eta-manganese(II) nitride, (101) surface, 8.2 Å thick film; r²SCAN (remark: not the ground state); work function: 4.1 eV
monoclinic IrMgO4 in No. 14, (001) surface, 5.0 Å thick film; SG4; work function: 5.5 eV
monoclinic BiC4Y8 in No. 12, (110) surface, 10.4 Å thick film; r²SCAN; work function: 2.7 eV
TiAl in R-3m, (0001) surface, 9.1 Å film; HISS; work function: 4.3 eV